At the DFT (LDA) level, the MgZrIrAl (1 1 0) surface (space group F-43m, cubic) (9.0 Å thick layer) shows a WF of 3.8 eV.
At the DFT-PBEsol level, K on the Sr site (KSr) in Sr2Pd3GaGe4 (space group C222, orthorhombic) (1 in every 6 substituted) shows a ΔE_sub of 1.9 eV.
According to DFT-r2SCAN, a (0 0 1)-oriented surface of KICl2 (potassium dichloroiodate) (space group C2/c, monoclinic) (4.3 Å thick layer) has an E_vac − E_CBM of 3.7 eV.
According to HSE12s, ordered ZnSi0.5Ge0.5P2 (space group I-4, tetragonal) has a bulk modulus K of 89 GPa.
At the N12-SX level, NaBaAgSnSe4 (space group I-4) shows a computed minimum vertical band gap of 2.120 eV.
At the DFT-r2SCAN level, Sb substituting for Si in Hf3SiO8 (space group P-43m) (1 in 4) shows a total magnetization of the cell of 1 Bohr magnetons and a largest single-site spin moment (m_max) of 0.204 Bohr magnetons.
At the DFT-r2SCAN level, Sr2Zn4GaSn3 (space group P-4m2, tetragonal) shows a density of states within about 0.4 eV of the Fermi energy of 0.237 states/eV per atom.
According to DFT-HSE06, a neutral Cu vacancy defect (VCu) in LaPtCu4 (space group F-43m, cubic) (24-atom supercell) has a density of states within about 0.4 eV of the Fermi energy of 0.375 states/eV per atom.
According to PET-OMat-S (machine-learned potential), the TaW2Mo2 (10-11) surface (space group R-3m, rhombohedral) (11.2 Å thick layer) has a surface energy of 3.4 J/m^2.
According to DFT-PBEsol, the (110) surface of CaScHf2N4 (space group Imma) (6.9 Å film) has a computed energy gap of 0.0 eV.
At the DFT-PBEsol level, O substituting for N (site 2 of 3) in YScInN3 (space group Imm2) (1 in 15) shows an a of 3.299 Å, a cell length b of 4.690 Å, a lattice parameter c of 9.856 Å, an average distance from the dopant site to its 6 nearest neighbors of 2.388 Å and a change in cell volume per atom of -0.080 %.
At the DFT-r2SCAN level, the (101) surface of Ir3Ge (space group I4/mcm) (4.4 Å film) shows a mean NN distance of 2.494 Å, a film thickness (nucleus to nucleus) of 2.888 Å and a closest atom–atom distance of 2.481 Å.
According to DFT (LDA), the RhCoNiAl3 (11-20) surface (space group P3m1, trigonal) (8.2 Å thick layer) (remark: doubtful: it includes the strain energy of another functional's geometry) has a surface energy of 2.0 J/m^2.
According to DFT-HSE06, Ni on the In site (NiIn) (site 1 of 2) in super-Cmcm indium antimonide (1 in every 12 substituted) has a ΔE_sub of 0.7 eV.
According to GW (G0W0 from r2SCAN), LaBi2Sc3O9 (space group Cm, monoclinic) has a computed energy gap of 3.2 eV.
According to r2SCAN+D3(BJ), S on the O site (SO) (site 2 of 8) in Ga3AlSiO8 (space group Cm, monoclinic) (1 in every 16 substituted) has a ΔE_sub of 4.6 eV.